Calculated properties

| Crystal | Symmetry | System | Functional | Result |
|---|---|---|---|---|
| Ni<sub>5</sub>PtFe<sub>2</sub> | Pmmm | -3.6% biaxial strain in the (100) plane, other dimensions held | PET-OMat-S (machine-learned potential) | energy difference ΔE with respect to the unstrained lattice 32.35 meV/atom; average in-plane stress (σ<sub>xx</sub> + σ<sub>yy</sub>)/2 (tensile > 0) -15.08 GPa |
| MgTaNbO6 | P42nm | +2.25% biaxial strain in the (001) plane, other dimensions held | MACE-MPA-0+D3(BJ) (machine-learned potential) | energy difference ΔE with respect to the unstrained lattice 13.10 meV/atom; average in-plane stress (σ<sub>xx</sub> + σ<sub>yy</sub>)/2 (tensile > 0) 7.599 GPa |
| PtSnS<sub>4</sub> | - | freestanding sheet, +1.2% biaxial strain in its plane | DFT (PBEsol) | energy difference ΔE with respect to the unstrained lattice 3.251 meV/atom; mean in-plane 2D stress (positive = tensile) 1.191 N/m |
| Si<sub>2</sub>GeO<sub>6</sub> | C222 | -3% biaxial strain in the (100) plane | rigid-ion Morse (force field) | energy difference ΔE with respect to the unstrained lattice 15.79 meV/atom; average in-plane stress (σ<sub>xx</sub> + σ<sub>yy</sub>)/2 (tensile > 0) -5.601 GPa |